Q: What does PBEsol give for Si: the Si(001) surface with 1 As, 2 B and 2 H added, structure d0fc21?
A: The energy change from the start is -1.52 eV.